When the (100) surface of CsRb2MgBr5 (space group Immm) (10.5 Å film) is calculated with HISS, the calculated band gap E_g is 4.97 eV.